With LDA, we obtain for Ga substituting for V in 1T-VS2 [P-3m1] (1 in 9) a D(E) averaged from about 0.4 eV below to about 0.4 eV above E$_{F}$ of 0.665 states/eV per atom, a spin polarisation in the vicinity of the Fermi level of 6.95 %, a net spin magnetisation per cell of 2.698 μ_B and a maximum local spin moment of 0.350 μ_B.
Calculations on Hf$_{2}$Ir$_{5}$Pt [No. 55] with PBEsol yield a D(E) averaged from about 0.4 eV below to about 0.4 eV above E$_{F}$ of 0.593 states/eV per atom.
With PBEsol, we obtain for SrHfZr$_{2}$N$_{4}$ [No. 160] a D(E) averaged from about 0.4 eV below to about 0.4 eV above E$_{F}$ of 0.238 states/eV per atom.
Calculations on AgSn$_{5}$Sb$_{4}$ [No. 139] with r²SCAN yield a lattice constant a of 4.298 Å, a c-axis lattice parameter of 30.27 Å, a volumetric mass density of 7.058 g/cm3, a nearest-neighbor distance averaged over all atoms of 2.993 Å and a min. internuclear distance of 2.888 Å.
Calculations on LaBi2Sn3O6Br3 [Cm] with MACE-MPA-0 (machine-learned potential) yield a B$_{0}$ of 42 GPa.
Calculations on a neutral Au vacancy in AuCu [No. 51] (in the copper-rich limit, using a cell of 32 atoms) with PBEsol yield a defect formation enthalpy ΔH$_{f}$ of 1.23 eV.
Calculations on the (001) surface of TaPd2 [I4/mmm] (12.5 Å film) with r²SCAN+SOC yield a D(E) averaged from about 0.2 eV below to about 0.2 eV above E$_{F}$ of 0.617 states/eV per atom.
Calculations on an isolated sheet of CrPO$_{5}$ [No. 85] (2 monolayers) with HISS yield a computed energy band gap of 4.36 eV.